DFT results

amorphous InGaO_x (In/Ga = 1/5), O atom (bonded to 3 Ga; 3.55 Å from the defect) at interstitial H (charge -1; as a hydroxyl; nearest metals Ga at 2.5 Å, Ga at 2.5 Å, Ga at 2.7 Å, Ga at 3.0 Å and Ga at 3.1 Å); DFT-r2SCAN (remark: such values missed their lab check; a learned potential made the glass; metals trap two of the electrons, and in HSE06 such forms are almost never as stable as charge +1; includes a lasting rearrangement of the glass); ¹⁷O quadrupolar coupling constant C_Q: 6.68 MHz; EFG tensor asymmetry: 0.10